Computed values

According to r2SCAN, Zr$_{5}$Cu$_{4}$ (#139) has an E$_{f}$ of -0.11 eV atom⁻¹.
At the r2SCAN+rVV10 level, Ag$_{2}$HgZn$_{2}$ (#127) shows an E$_{f}$ of 0.03 eV atom⁻¹.
At the r2SCAN level, Ru$_{5}$Si$_{3}$ (#55) shows an E$_{f}$ of -0.46 eV atom⁻¹.
According to r2SCAN, ordered BeTe$_{0.75}$Se$_{0.25}$ (#215) has an E$_{f}$ of -0.55 eV atom⁻¹.
At the r2SCAN+rVV10 level, ordered Ga$_{0.5}$Al$_{0.5}$Ge$_{2}$As (#160) shows an E$_{f}$ of -0.23 eV atom⁻¹.
According to r2SCAN+rVV10, Hf$_{4}$NbTe$_{4}$ (#87) has an E$_{f}$ of -0.76 eV atom⁻¹.
According to r2SCAN, Na$_{2}$CuAsSe$_{2}$S$_{2}$ (#5) has an E$_{f}$ of -0.65 eV atom⁻¹.
According to r2SCANh, Mg$_{3}$ZnSi$_{3}$As$_{6}$Te (#146) has an E$_{f}$ of -0.44 eV atom⁻¹.
According to r2SCAN+D4, GeSiTe$_{3}$ (#160) has an E$_{f}$ of 0.01 eV atom⁻¹.
According to PBEsol, lead niobate (#60) has an E$_{f}$ of -2.42 eV atom⁻¹.
At the r2SCAN level, scheelite LuNbO4 (I41/a) shows an E$_{f}$ of -3.42 eV atom⁻¹.
According to r2SCAN+rVV10, LaO(O$_{2}$) (#63) has an E$_{f}$ of -2.37 eV atom⁻¹.
According to r2SCAN, La2WO6 (Pmn21) has an E$_{f}$ of -3.27 eV atom⁻¹. In the lab, La2WO6 (phase not stated) shows a formation enthalpy of -2807 kJ/mol.
At the r2SCAN level, Cu2Sc2O2SeS (P4mm) shows an E$_{f}$ of -2.06 eV atom⁻¹.
At the r2SCAN+rVV10 level, Na$_{2}$Ca$_{5}$Si$_{4}$S$_{8}$ (#164) shows an E$_{f}$ of -1.56 eV atom⁻¹.
At the r2SCAN+U level, delafossite CuGaO2 (R-3m) shows an E$_{f}$ of -1.60 eV atom⁻¹.
At the r2SCAN level, WAs6O12 (R-3) shows an E$_{f}$ of -1.38 eV atom⁻¹.
At the r2SCAN level, Ca$_{4}$NdO$_{5}$ (#12) shows an E$_{f}$ of -3.12 eV atom⁻¹.
According to r2SCAN+rVV10, SrMgI$_{4}$ (#62) has an E$_{f}$ of -1.51 eV atom⁻¹.
According to HSE06, Cu3PSe3S (Cm) has an E$_{f}$ of -0.29 eV atom⁻¹.
According to HSE06, K5CaGeO4(PO4) (P21) has an E$_{f}$ of -2.14 eV atom⁻¹.
At the r2SCAN level, Na3PO4 (I-42m) shows an E$_{f}$ of -2.33 eV atom⁻¹. Experimentally, Na3PO4 (P-421c) has a formation enthalpy of -1917.4 kJ/mol (298 K).
According to r2SCAN+rVV10, Ag$_{2}$Sn$_{2}$Te$_{3}$ (#166) has an E$_{f}$ of -0.18 eV atom⁻¹.
According to r2SCAN+rVV10, Ag3Cd5Ga9Te20 (R3) has an E$_{f}$ of -0.35 eV atom⁻¹.
According to r2SCAN+rVV10, As$_{2}$Se$_{2}$S (#12) has an E$_{f}$ of -0.12 eV atom⁻¹.
At the r2SCAN level, HgTa2O6 (Pnma) shows an E$_{f}$ of -2.50 eV atom⁻¹.
According to r2SCAN, eta-Ti$_{4}$Zn$_{2}$N has an E$_{f}$ of -0.71 eV atom⁻¹.
According to r2SCAN+rVV10, AsCd2GaS2 (P3m1, trigonal) has an E$_{f}$ of -0.66 eV atom⁻¹.
At the PBEsol level, Tb$_{3}$Al (#221) shows an E$_{f}$ of -0.21 eV atom⁻¹.
At the r2SCAN level, Ca$_{3}$La$_{4}$Si$_{4}$S$_{5}$ (#166) shows an E$_{f}$ of -1.82 eV atom⁻¹.
At the r2SCAN+rVV10 level, MgAl$_{2}$As$_{2}$Se (#44) shows an E$_{f}$ of -0.82 eV atom⁻¹.
According to r2SCAN, Li5Si2B12 (Amm2) has an E$_{f}$ of -0.18 eV atom⁻¹.